Simulation summary

Compound & Case & Theory & Remark & Result \\
\hline
amorphous indium gallium zinc oxide with an atomic ratio of In:Ga:Zn = 2:2:1 & O atom (bonded to 2 In and 2 Ga at 1.80 to 2.29 Å), undefected host, quenched structure no. 4 & r2SCAN & such values missed their lab check; a learned potential made the glass & oxygen-17 quadrupolar coupling C_Q -3.71 MHz; asymmetry parameter of the nuclear quadrupole interaction 0.58 \\
GeH4 adsorbed on bare C54-TiSi2(001) & coverage 0.64 per nm², reacted: split into GeH3 (on Si and Ti) and H (on Si and Ti), 1 Ge-H bond opened & rev-vdW-DF2 & not checked against measurements; the thin slab distorts; the surface is metastable, as it has a lower form; other products may be lower & adsorption energy of the reacted state relative to the gas-phase molecule (negative if exothermic) -1.28 eV \\
Al vacancy on the Lu-terminated (100) surface of C15 Al$_{2}$Lu & unreconstructed surface, lowest-energy termination & RPBE & the same calculation in r2SCAN missed its lab check on pure metals' adatoms; its lowest form is Lu vacancy plus Lu on Al's site; this ideal face wouldn't be stable in equilibrium & energy barrier to surface migration in the faster of two mutually perpendicular directions 1.26 eV; activation energy of diffusion, formation plus migration (along the faster of two perpendicular surface axes, stoichiometric crystal at 300 °C) 1.54 eV; migration barrier counted from the lowest metastable state on its path (along the faster of two perpendicular surface axes) 0.72 eV; energy barrier to surface migration in the slower of two mutually perpendicular directions 2.00 eV; activation energy of diffusion, formation plus migration (along the slower of two perpendicular surface axes, stoichiometric crystal at 300 °C) 2.28 eV; migration barrier counted from the lowest metastable state on its path (along the slower of two perpendicular surface axes) 1.46 eV \\
wurtzite Al$_{0.67}$Sc$_{0.33}$N(0001) capacitor with short-circuited Pt(001) electrodes & 8 cation planes thick, ordered alloy with zigzag chains of the rarer cation, fcc Pt strained to fit the film, abrupt single-domain model, at the interface that the polarization points away from & r²SCAN+rVV10 & not checked against measurements; the electrode is strained by up to 5.8% & Al(film)–Pt(electrode) contacts per unit interface area 7.2 per nm²; smallest interatomic separation between film-side Al and electrode-side Pt 2.80 Å; mean contact distance d(Al_film–Pt_electrode) 2.88 Å \\